DFT results

1. Ca2IrNPd (P4/mmm): DFT (r2SCAN) field gradient Vzz (Ir) -57.4 ×10²¹ V/m², field gradient's asymmetry (Ir) 0.00
2. K2Ag2HgCl6 (C2/m): r2SCAN+rVV10 field gradient Vzz (Hg) -33.9 ×10²¹ V/m², field gradient's asymmetry (Hg) 0.03, quadrupole coupling size (Hg) 317 MHz, highest NQR line (Hg) 158 MHz